Cs₂NbSCl₅ (space group I4mm, tetragonal) by r2SCAN+rVV10, for one domain at 0 K → magnitude of the longitudinal piezoelectric coefficient d_33 along c 0.4 pC/N
Li₂CaSiO₄ (space group Cm, monoclinic) by r2SCAN, for one domain at 0 K → magnitude of the longitudinal piezoelectric coefficient d_33 along c 1.5 pC/N
Dy3GaO6 (space group Cmc21) by r2SCAN, for one domain at 0 K → magnitude of the longitudinal piezoelectric coefficient d_33 along c 1.2 pC/N
Ac₂TiGe₂O₉ (space group I222, orthorhombic) by r2SCAN, for one domain at 0 K → magnitude of the longitudinal piezoelectric coefficient d_33 along c 0.0 pC/N
zinc-blende MgSe (space group F4̄3m, cubic) by r2SCAN+rVV10, for one domain at 0 K → magnitude of the longitudinal piezoelectric coefficient d_33 along c 0.0 pC/N
Na₃Sm₂(BO₃)₃ (space group Ama2, orthorhombic) by r2SCAN, for one domain at 0 K → magnitude of the longitudinal piezoelectric coefficient d_33 along c 4.4 pC/N
SnF₃ (space group R3̄, rhombohedral) by a symmetry test for piezoelectricity → magnitude of the longitudinal piezoelectric coefficient d_33 along c 0.0 pC/N, maximum electromechanical coupling coefficient k_t² 0.0 %, maximum longitudinal piezoelectric strain coefficient 0.0 pC/N, e_33,max 0.00 C m⁻², maximum effective transverse piezoelectric coefficient e31,f 0.00 C m⁻², g_33,max 0 mV m/N
NaLi₃I₄ (space group P3m1, trigonal) by r2SCAN+rVV10, for one domain at 0 K → magnitude of the longitudinal piezoelectric coefficient d_33 along c 10.0 pC/N
Rb₃TbF₆ (space group I4/m, tetragonal) by a symmetry test for piezoelectricity → magnitude of the longitudinal piezoelectric coefficient d_33 along c 0.0 pC/N, maximum electromechanical coupling coefficient k_t² 0.0 %, maximum longitudinal piezoelectric strain coefficient 0.0 pC/N, e_33,max 0.00 C m⁻², maximum effective transverse piezoelectric coefficient e31,f 0.00 C m⁻², g_33,max 0 mV m/N
K₂ReH₉ (space group P6̄2m, hexagonal) by r2SCAN, for one domain at 0 K → magnitude of the longitudinal piezoelectric coefficient d_33 along c 0.0 pC/N
hexagonal LiI by r2SCAN+rVV10, for one domain at 0 K → magnitude of the longitudinal piezoelectric coefficient d_33 along c 14.6 pC/N
NaPO₃NH₃ (space group P6₃, hexagonal) by r2SCAN, for one domain at 0 K → magnitude of the longitudinal piezoelectric coefficient d_33 along c 8.8 pC/N
Li4Al3Ge3O12Cl (space group P-43n) by r2SCAN, for one domain at 0 K → magnitude of the longitudinal piezoelectric coefficient d_33 along c 0.0 pC/N
KOCN (space group Ima2, orthorhombic) by r2SCAN+rVV10, for one domain at 0 K → magnitude of the longitudinal piezoelectric coefficient d_33 along c 3.2 pC/N
Mg₂TaN₃ (space group Cmc2₁, orthorhombic) by r2SCAN, for one domain at 0 K → magnitude of the longitudinal piezoelectric coefficient d_33 along c 24.4 pC/N
SrMgSbH (space group P3m1, trigonal) by r2SCAN, for one domain at 0 K → magnitude of the longitudinal piezoelectric coefficient d_33 along c 39.1 pC/N
kappa-Al₂O₃ by r2SCAN, for one domain at 0 K → magnitude of the longitudinal piezoelectric coefficient d_33 along c 3.3 pC/N
BiCd₂VO₆ (space group Cmc2₁, orthorhombic) by r2SCAN, for one domain at 0 K → magnitude of the longitudinal piezoelectric coefficient d_33 along c 3.9 pC/N